First-principles data

DD-RSH-CAM + a hydrogenic model with r2SCAN's band mass gives a Li interstitial defect in alpha-Bi2Se3 (remark: a lower state may be missing; spin-orbit coupling matters here, and is left out; this method missed its lab check) a donor level (+/0) above Ev of 0.75 eV and a donor level (+/0) below Ec of 0.00 eV.

r2SCAN predicts that the Mg–Li complex (Mg_{Zn}–Li_{i}) in O1 Zn1 (Cs-symmetric defect, net charge +1) has an average Li–O bond length over 3 bonds to the defect Li of 1.922 Å, an average Mg–O bond length over 4 bonds to the defect Mg of 1.971 Å and a total spin magnetic moment of 0 μ_B.

r2SCAN predicts that Y at the Cu Σ3 (111)[1-10] symmetric tilt GB (fcc) (one impurity atom per 0.66 nm²) (remark: this method missed its lab check) has an E_seg,min (from a bulk Cu substitutional site, negative if bound) of 0.09 eV.

r2SCAN predicts that In on Hf's site next to Sn on Hf's site in monoclinic HfO2 [P21/c] (charge -1, atom: O with 2 Hf at 2.12 to 2.24 Å, 1 Sn at 2.14 Å and 1 In at 2.26 Å, 2.1 Å from the defect) has a ground-state Bader charge of O of -1.33 e and a change in O Bader charge relative to the perfect crystal of 0.02 e.

LAK on r2SCAN geometries gives a Ga atom (bonded to 5 O at 1.86 to 2.10 Å) in Ga-Zn-O in the amorphous phase (Ga:Zn at. ratio 5:1) (melt-quench model no. 4, without defects) (remark: such values missed their lab check; a learned potential made the glass; the sign means little, as η is near 1) a NQCC C_Q for Ga-71 of -8.5 MHz.

r2SCAN gives an In atom (neighbours O at 2.05, 2.08, 2.09 and 2.13 Å; H at 2.33 Å; nearest metal Ga at 3.08 Å; 2.27 Å from the defect) at an O vacancy holding one H (charge 0; as H on metal; the missing O was bonded to 2 In and 1 Ga; nearest metals Ga at 1.8 Å, In at 2.3 Å, Zn at 2.9 Å, In at 3.0 Å and Ga at 3.1 Å) in low-density amorphous structure of InGaZnO4 at 4.75 grams per cubic centimetre (remark: not checked against measurements; a learned potential made the glass; this method's Ga and In couplings were 30 to 70% too small in two measured radicals; the isotropic part lacks core polarization; this form is never the stable one in HSE06) a ¹¹⁵In isotropic hyperfine coupling constant of 88.8 MHz, a smallest-magnitude principal value of the ¹¹⁵In hyperfine tensor of 87.1 MHz, a principal value of A(¹¹⁵In) with the second-largest magnitude of 87.4 MHz and a largest-magnitude principal value of the ¹¹⁵In hyperfine tensor of 92.0 MHz.

HSE06-D3(BJ)//r2SCAN+rVV10 gives the etch step (*Si)3Si(CH3) + HF(g) + H2O(g) → (*Si)2SiF(CH3) + *SiH + H2O(g) (HF breaking the Si-Si back bond, with H2O as the proton's relay) on fully CH3-capped Si(111) (1:1 ratio of CH3 to top-layer Si) (1.15 nm² supercell) (remark: not checked against measurements; a better way to the gas may need less) an energy required to desorb the volatile reaction product of 0.21 eV.

DD-PBE0 on HSE06 geometries predicts that the Mg–N complex (Mg_{In}–N_{O}) in bixbyite In2O3 [Ia-3] (charge +2, spin 1, on the In site with 6 O at a mean 2.19 Å, about C1 symmetry, nucleus: In with 5 O at 2.10 to 2.18 Å and 1 N at 2.51 Å, 2.51 Å from the atom with the most spin) (remark: the isotropic part lacks core polarization) has an indium-115 isotropic HFC constant of -6.60 MHz and an anisotropic ¹¹⁵In hyperfine interaction constant b (A∥ = a + 2b) of 6.69 MHz.

LAK on r2SCAN geometries predicts that CdTe (F-43m) with I on 6.25% of the Te sites (9.0×10²⁰ cm⁻³) (periodic array of neutral dopants, at the undoped r2SCAN+rVV10 lattice, no spin-orbit coupling) (remark: not checked against measurements) has a rigid-band Fermi level above the CBM of the pristine host at the same electron density of 1.097 eV and a Fermi-level density of states N(EF) for the same number of electrons in rigid host bands of 5e+21 per eV per cm³.

PBEsol on HSE06 geometries gives a Co atom occupying a Hf lattice site in ordered Hf0.5Zr0.5O2 [Pc] (polar orthorhombic phase, Hf and Zr in alternate (001) planes, charge -1, spin 2, about C1 symmetry, nucleus: O with 1 Co at 1.86 Å, 1 Hf at 2.19 Å and 1 Zr at 2.23 Å, 1.86 Å from the atom with the most spin) an isotropic ¹⁷O hyperfine constant A_iso of -14.8 MHz, a ¹⁷O dipolar hyperfine coupling T (A∥ = a_iso + 2T) of 2.64 MHz, a ¹⁷O NQCC of -1.61 MHz and an atomic spin population (Voronoi partitioning) of 0.329 electrons.

binary-encounter-Bethe (BEB) theory on G0W0 levels//ωB97X-D3(BJ) predicts that gaseous ZnCl(OCH2CF3) (name: chloro(2,2,2-trifluoroethoxo)zinc) (remark: this method missed its lab check) has a peak total electron-impact ionisation cross-section of 14.7 Å².

RPBE//rev-vdW-DF2 predicts that the reaction Ru(acac)2(CO)2* → Ru(acac)2(CO)* + CO* on Al-terminated RuAl(100) precovered with 1.9 CH3CH(CH2)CH3 per nm² (1.61 nm² cell, acac: acetylacetonate) (remark: it binds differently on the clean surface) has a transition-state destabilization relative to the clean surface, both energies referenced to the gas (positive = less stable) of 0.15 eV.

LAK on r2SCAN geometries gives an O atom (bonded to 4 Zn at 1.95 to 2.00 Å) in Ga-Zn-O in the amorphous phase (Ga:Zn at. ratio 1:2) (melt-quench model no. 5, without defects) (remark: such values missed their lab check; a learned potential made the glass) a nuclear quadrupole coupling constant C_Q of ¹⁷O of -1.24 MHz.

r2SCAN+rVV10//rev-vdW-DF2 gives the surface step Cu(dmap)2* → Cu(CH3N(CH3)CH2C(CH3)O)(dmap)* + H* on the Al-terminated θ-CuAl2(001) surface with a precoverage of 2.7 C2H5 per nm² (1.83 nm² cell, dmap: 1-dimethylamino-2-propoxide) (remark: the same calculation in rev-vdW-DF2 missed its lab check on clean surfaces' barriers; the surface itself rearranges; an adsorbed state may be short-lived; further bonds break past the saddle) an activation barrier relative to the adsorbed reactant of 1.96 eV.

HSE06 on r2SCAN geometries gives AlP (F-43m) with Se on 3.12% of the P sites (7.6×10²⁰ cm⁻³) (periodic array of neutral dopants, at the undoped r2SCAN lattice, no spin-orbit coupling) (remark: this method missed its lab check) a m*_opt (undoped host, rigid bands, same electron concentration) of 0.408 m0 and an unscreened free-carrier plasma energy from rigid filling of the undoped host's conduction bands to the same electron concentration of 1.60 eV.

r2SCAN+rVV10 predicts that the band of the bend of CH bonded to two C and two Ru (mixed with the skeletal bend at CH bonded to two C and two Ru; bend of CH bonded to two C and Ru; the lower in wavenumber of 2 such; one mode per cell) at the reacting site after the step RuCp2 → Ru(C5H5)* + C5H5* on bare Ru(0001) (1.0 nm² cell) (remark: the product may have lower forms) has a contribution of the assigned motion to the band of 44 %.

r2SCAN+rVV10 with HSE06 band edges predicts that a Ti interstitial defect in ordered AlSb0.75As0.25 [P-43m] (alloy with ordered site occupancies) (remark: a lower state may be missing) has a ZPL (e⁻ capture at q = +2) of 1.05 eV, an E_rel (e⁻ capture at q = +2) of 0.10 eV and a photoluminescence linewidth at 300 K for recombination of a conduction-band electron with the defect in charge state +2 of 0.17 eV.

LDA predicts that cubic rocksalt (B1) AlN with strontium and tin substituting 8.33% and 8.33% of the cations, respectively (zero stress, one Al40Sr4Sn4N48 special quasirandom structure (SQS)) (remark: the same calculation in r2SCAN+rVV10 missed its lab check) has an E − Ewz of 337.2 meV per formula unit.

transition-state theory on r2SCAN+rVV10 predicts that the etch step (*N)3Si(NH2) + HCl(g) → (*N)2SiCl(NH2) + *NH (HCl breaking the Si-N back bond) on β-Si3N4(10-10) with 4.5 NH2 and 4.5 NH per nm² (1.32 nm² cell) (remark: this method missed its lab check on barriers; a higher saddle may lie on the way; a proton is already shared or passed in the adsorbed state; the saddle covers only a later part of the step) has a log10(k/s⁻¹) for barrier crossing from the adsorbed state at 25 °C of -25.4, a log10(k/s⁻¹) for barrier crossing from the adsorbed state at 250 °C of -9.1 and a log10(k/s⁻¹) for barrier crossing from the adsorbed state at 600 °C of -0.4.

ωB97M-V/SMD//B3LYP-D4 gives the second intermediate in the aqueous cleavage of the Si-H bond of Si(OH)-H on an edge of a ten-atom cage cut from silicon and capped with H, as on a (100) face (a cluster model of silicon) by water (helped by NH3) (3 further explicit waters, etchant at 1 mol/L, associative path; at this point: with the bond broken and a new group on the center) an IAO charge on the central Si atom of 1.11 e and an IAO charge q(H) of the leaving atom of -0.51 e.

r2SCAN gives cleavage through a sheet of interstitial O in the (111) plane of CoSi2 [Fm-3m] (fluorite-type structure, 2.05 O per nm² or 1 per 4 primitive cells of the plane, neutral cell, cut between atomic planes 1.53 Å apart, with Si outermost on both sides, with O in the crystal before cleaving) an O Bader charge of -1.65 e, a minimum O-Si distance of 1.656 Å and an expansion perpendicular to the sheet of 0.08 Å.

ωB97M-V//ωB97X-D3(BJ) gives the gas-phase dissociative electron attachment e⁻ + Ni(CO)(PH3) → Ni(PH3)⁻ (as loosely held pieces) + CO (remark: not checked against measurements; unsure, as CCSD(T) disagrees; the double hybrid and the other functionals disagree) a reaction threshold energy from thermochemistry at 0 K of 1.49 eV.

r2SCAN on HSE06 geometries predicts that the Si–vacancy complex (Si_{B}–V_{B}) in hexagonal BN (at the measured lattice, charge -3, spin 1/2, about C1 symmetry, nucleus: B with 4 N at 1.54 to 1.57 Å, 2.94 Å from the atom with the most spin) (remark: in a test radical the isotropic part was over 25% off the all-electron value) has an a_iso(¹¹B) of 27.2 MHz and a dipolar hyperfine coupling T of ¹¹B (A∥ = a_iso + 2T) of 3.20 MHz.

rev-vdW-DF2 predicts that the reaction PtCl2(CO)2* → PtCl2(CO)* + CO* on Si-terminated PtSi(011) (axes b < a < c) precovered with 15.8 Si per nm² (1.58 nm² surface supercell) (remark: this method missed its lab check on clean surfaces' barriers; the search may have missed a lower arrangement of the layer; only an estimate, as no saddle converged; the clean surface's value is doubtful) has a transition-state destabilization relative to the clean surface, both energies referenced to the gas (positive = less stable) of 0.61 eV.